DFT results

monoclinic MgSbSe2I in #12 by r2SCAN meta-GGA -> cell volume per atom 28.4 Å³ per atom
monoclinic potassium rubidium zinc selenide KRb3Zn2Se4 in #8 by DFT (PBEsol) -> average electronic part of the relative permittivity 4.386, directionally averaged long-wavelength refractive index 2.094
tetragonal lithium sodium molybdenum sulfide LiNaMoS4 in #82 by DFT-LDA (remark: doubtful: it includes the strain energy of another functional's geometry) -> ΔH_f -0.78 eV per atom
tetragonal intermetallic Zr5Nb3 in #123 by r2SCAN+D3(BJ)-ATM -> ΔH_f 0.13 eV per atom
orthorhombic Ga3AlAs2P2 in #35 by PET-OMAD-S (machine-learned potential) -> ΔH_f -0.38 eV per atom
orthorhombic barium calcium cadmium telluride BaCaCdTe3 in #63 by DFT (PBEsol) -> hole effective mass (harmonic mean over directions) 0.328 m₀
hexagonal intermetallic LaZnGa in #194 by HSE06 hybrid DFT -> ΔH_f -0.61 eV per atom
orthorhombic intermetallic AuNi2In in #22 by DFT (PBEsol) -> cell volume per atom 14.2 Å³ per atom
monoclinic BaAs2Sb in #12 by MACE-MPA-0 (machine-learned potential) -> softest optical mode frequency at q = 0 (negative if unstable) 27.89 cm⁻¹
tetragonal intermetallic AuLi4 in #139, constrained to the AuMg4 lattice by DFT (PBEsol) -> near-Fermi-level density of states (DOS, window half-width ≈ 0.2 eV) 0.386 states/eV per atom
orthorhombic Cs2PtI2Br2 in #25 by LAK -> electron effective mass 0.69 m₀
Ca4Cd2SbAsBi2 in Cm by SCAN+rVV10 -> electron effective mass 0.06 m₀